Simulation summary

GW (G0W0 from HSE06) predicts that Ga5C3N (P6_3mc) has a calculated bandgap of 1.5 eV. PBEsol gives FePtNi10 (C2/m) an E_f of 0.0 eV per atom. r2SCAN gives Cu2ZnGeSe3Te (Cm) (on the lattice of Cu2CdGeSe3Te) (remark: without LO-TO splitting) an ω_max(Γ) of 235 cm⁻¹. PBEsol gives Cd5Al3 (P4/mmm) a bulk modulus K of 68 GPa. TASK predicts that Hg2Cd2SeTe3 (Amm2) has an electron effective mass m* of 0.05 m_e. r2SCAN+D3(BJ) predicts that Mg4BrClI6 (Cm) has an electron effective mass m* of 0.49 m_e. PBEsol+SOC predicts that RuPt7 (Fm-3m) has an electronic DOS in a window of about ±0.2 eV centered on the Fermi energy of 1.569 states/eV per atom. PBEsol predicts that Mg2AgGaTe4 (I-42m) (+1.5% uniaxial strain along [001]) has a cell volume per atom of 32 Å³/atom. HSE06 predicts that Mg3BN3 (P4/mmm) (-0.8% biaxial strain in the (001) plane) has a calculated minimum direct energy gap of 1.665 eV. DD-RSH-CAM gives HfZrTiTeO5 (P1) a calculated minimum direct energy gap of 3.335 eV. revM06 gives NaAlTe2 (I-42d) (on the lattice of AgAlTe2) a calculated minimum direct energy gap of 4.674 eV. r2SCAN predicts that Pd2InF8 (C2/m) (+1% uniaxial strain along [010]) has a frequency of the lowest Γ-point optical mode (negative values denote imaginary frequencies) of 69.08 cm⁻¹.